DFT results

## Ag4CuS2 (#166)
DFT-r2SCAN results
V/N: 18.3 Å³ per atom

## ScAl2B3N6 (P31m)
MACE-MPA-0 (machine-learned potential) results
V/N: 8.8 Å³ per atom